DFT results

With r2SCAN meta-GGA, we obtain for the asymmetric 48.6° grain boundary (2 -5 0)/(-14 -1 8) (Σ87) in CsCl-type RuAl a radius of the largest interstitial hole, to the nearest nucleus of 2.16 Å.
Calculations on the Σ21 (111) twist grain boundary in fcc Rh with r2SCAN meta-GGA yield a radius of the largest interstitial hole, to the nearest nucleus of 1.90 Å.
Calculations on the (101)[010] symmetric tilt grain boundary in θ-CuAl2 with r2SCAN meta-GGA (remark: a lower structure may exist) yield a radius of the largest interstitial hole, to the nearest nucleus of 2.37 Å.
Calculations on the (334)[1-10] symmetric tilt GB in C11b-structured MoSi2 with r2SCAN meta-GGA yield a radius of the largest interstitial hole, to the nearest nucleus of 2.27 Å.